LDA predicts that perovskite SrHfO3 with 1 Sc for Hf and 1 F for O in 8 formula units (lowest arrangement found, stress-free, space group P1, pseudocubic axes a ≤ b ≤ c) (remark: not checked against measurements) has a lattice constant a of 4.033 Å, a lattice constant b of 4.036 Å, a lattice constant c of 4.037 Å, a volume per formula unit of 65.69 Å³, a mean bond angle at the anions that join octahedra of 155.3 degrees and a largest deviation of a cell angle from 90° of 0.4 degrees.

In experiments on AuCd (Pmma), a = 4.76 Å (β', oP4, on the paper's own axes). RPBE gives gamma2′-AuCd a lattice constant a of 4.8837 Å, a lattice constant b of 3.3014 Å and a lattice constant c of 5.0073 Å.

LDA predicts that Mg-doped wurtzite ZnO with Mg on 50% of cation sites, filling adjacent (0001) planes one after another (fully relaxed Zn24Mg24O48 supercell) (remark: not checked against measurements) has a lattice constant a of 3.221 Å and a lattice constant c of 5.075 Å.

Experimentally, TaSi2 (P6222) has a = 4.782, c = 6.565 Å (CrSi2 type). PBEsol gives C40 TaSi2 a lattice constant a of 4.7594 Å and a lattice constant c of 6.5553 Å.